We ran r²SCAN molecular dynamics on the recoil ejection of H from the surface of H/Mo(110) at a coverage of 28.6 atoms/nm² (kick along the outward normal to the H atom, which has 1 H-Mo bond to the surface and is outermost, 0.84 nm² cell at 0 K, one trajectory after a recoil of 2.838 eV) and found that its rise of the H (at 2.45 fs) is 0.53 Å, its rise of the H (at 5.79 fs) is 1.05 Å, its rise of the H (at 10.91 fs) is 1.55 Å, its rise of the H (at 18.14 fs) is 2.02 Å, its rise of the H (at 28.68 fs) is 2.54 Å and its rise of the H (at 40.38 fs) is 3.05 Å.